Calculated properties

Ta3Nb4 in I4/mmm by SevenNet-l3i5 (machine-learned potential) (remark: without LO-TO splitting) -> maximum zone-center phonon frequency (no LO-TO splitting) 182 cm⁻¹
Rb2CdF2Cl2 in I4/mmm by PET-MAD-S 1.6 (machine-learned potential) (remark: without LO-TO splitting) -> maximum zone-center phonon frequency (no LO-TO splitting) 324 cm⁻¹
Hf4MoGe3 in I4/mcm by PET-OMAD-S (machine-learned potential) (remark: without LO-TO splitting) -> maximum zone-center phonon frequency (no LO-TO splitting) 271 cm⁻¹
SrNi2In2 in C2/m by MACE-MPA-0 (machine-learned potential) (remark: without LO-TO splitting) -> maximum zone-center phonon frequency (no LO-TO splitting) 183 cm⁻¹
Ru4CuAl5 in P4/m by SevenNet-0 (machine-learned potential) (remark: without LO-TO splitting) -> maximum zone-center phonon frequency (no LO-TO splitting) 352 cm⁻¹
BaSe2S in P-42_1m by SevenNet-l3i5 (machine-learned potential) (remark: without LO-TO splitting) -> maximum zone-center phonon frequency (no LO-TO splitting) 297 cm⁻¹
CaPt2AlSi in P4/nmm by PBEsol (remark: without LO-TO splitting) -> maximum zone-center phonon frequency (no LO-TO splitting) 372 cm⁻¹
Co4PdNi in Amm2 by PBEsol (remark: without LO-TO splitting) -> maximum zone-center phonon frequency (no LO-TO splitting) 300 cm⁻¹
VNi5 in Cmmm by PET-OMat-S (machine-learned potential) (remark: without LO-TO splitting) -> maximum zone-center phonon frequency (no LO-TO splitting) 284 cm⁻¹
Rb2SnZn2Te4 in C2/m by PBEsol (remark: without LO-TO splitting) -> maximum zone-center phonon frequency (no LO-TO splitting) 193 cm⁻¹
BaMg2Au in R3m by PET-OMAD-S (machine-learned potential) (remark: without LO-TO splitting) -> maximum zone-center phonon frequency (no LO-TO splitting) 266 cm⁻¹
Rb2ZrCl4Br2 in I4/m by PBEsol (remark: without LO-TO splitting) -> maximum zone-center phonon frequency (no LO-TO splitting) 306 cm⁻¹
HfZrPd4In2 in P-6m2 by PBEsol (remark: without LO-TO splitting) -> maximum zone-center phonon frequency (no LO-TO splitting) 207 cm⁻¹
Mn3CoSi in P213 by PBEsol (remark: without LO-TO splitting) -> maximum zone-center phonon frequency (no LO-TO splitting) 448 cm⁻¹
Cs2SiH2F4 in C2/m by SevenNet-l3i5 (machine-learned potential) (remark: without LO-TO splitting) -> maximum zone-center phonon frequency (no LO-TO splitting) 2453 cm⁻¹
LaZrTe3 in C2/m by PBEsol (remark: without LO-TO splitting) -> maximum zone-center phonon frequency (no LO-TO splitting) 208 cm⁻¹
La2Rh in R-3m by PET-OMat-S (machine-learned potential) (remark: without LO-TO splitting) -> maximum zone-center phonon frequency (no LO-TO splitting) 126 cm⁻¹
Sb3Se4 in R-3m by rVV10 (remark: without LO-TO splitting) -> maximum zone-center phonon frequency (no LO-TO splitting) 165 cm⁻¹
SrLaPt2P2 in P-3m1 by MACE-MPA-0 (machine-learned potential) (remark: without LO-TO splitting) -> maximum zone-center phonon frequency (no LO-TO splitting) 248 cm⁻¹
Ca3RhIn3Ge2 in P-62m by PBEsol (remark: without LO-TO splitting) -> maximum zone-center phonon frequency (no LO-TO splitting) 203 cm⁻¹
LaRuSn3 in I4mm by PBEsol (remark: without LO-TO splitting) -> maximum zone-center phonon frequency (no LO-TO splitting) 254 cm⁻¹
CaSn4Se6 in Cmm2 by PBEsol (remark: without LO-TO splitting) -> maximum zone-center phonon frequency (no LO-TO splitting) 208 cm⁻¹
Sc3TiIr4 in P4/mmm by PBEsol (remark: without LO-TO splitting) -> maximum zone-center phonon frequency (no LO-TO splitting) 342 cm⁻¹
Sr2ZnAl3 in Cm by PET-OMat-S (machine-learned potential) (remark: without LO-TO splitting) -> maximum zone-center phonon frequency (no LO-TO splitting) 284 cm⁻¹